HSE06+D3(BJ) predicts that a sheet of HfZrSe2Te2 [Pm] (1 layer) (remark: doubtful: this k-mesh is coarse for a metal) has an ionization energy of 5.10 eV.
HSE06 predicts that a (110) slab of La₂MgO₄ [Cmce, no. 64] (12.5 Å film) has an ionization energy of 5.52 eV.
HISS+SOC predicts that a (100) slab of Cs₅HBr₄ [I4/mmm, no. 139] (10.1 Å film) has an ionization energy of 4.70 eV.
PBEsol predicts that a (010) slab of BiAuBaSe₃ [P2₁/m, no. 11] (6.4 Å film) (remark: doubtful: the cells may differ in a second way, such as a distortion that only some of them made, so their differences needn't come from the stated change) has an ionization energy of 4.38 eV.
WC gives a (010) slab of BiScSe₃ [P2₁/m, no. 11] (7.9 Å film) an ionization energy of 5.59 eV.
PBEsol gives a (110) slab of GaAgCs₂Cl₆ [Fm3̄m, no. 225] (10.8 Å film) an ionization energy of 6.39 eV.
HSE06+D3 predicts that a sheet of Pt3TeS4Se [R3] (2 layers) (remark: doubtful) has an ionization energy of 4.95 eV.
r2SCAN+rVV10 gives a (110) slab of PtFeTi₂Sb₂ [I4̄2d, no. 122] (6.4 Å film) an ionization energy of 4.49 eV.
GAM predicts that the (11-20) surface of Zn5SSe3Te [R3m] (4.0 Å film) has an ionization energy of 5.74 eV.
r2SCAN gives a (100) slab of MoCa₂O₅ [C2, no. 5] (4.3 Å film) an ionization energy of 5.09 eV.
TM predicts that a (100) slab of Al₃In₂P₂As₃ [C2, no. 5] (4.5 Å film) has an ionization energy of 4.76 eV.
r2SCAN+D3(BJ) gives an atomically thin sheet of LiO₂Cl [P4₂/ncm, no. 138] (2 layers) an ionization energy of 5.01 eV.
HSE06 gives a (010) slab of SnCd₂Cs₂Te₄ [C2/m, no. 12] (4.6 Å film) an ionization energy of 4.59 eV.
PBEsol gives a (100) slab of AlIn₄AsSb₄ [Imm2, no. 44] (9.0 Å film) an ionization energy of 4.65 eV.
HSE06 gives the (100) surface of Mg2AgAlS4 [I-42m] (11.3 Å film) an ionization energy of 6.93 eV.
LDA predicts that an atomically thin sheet of NaH₃O₂ [Pbca, no. 61] (1 layer) has an ionization energy of 5.95 eV.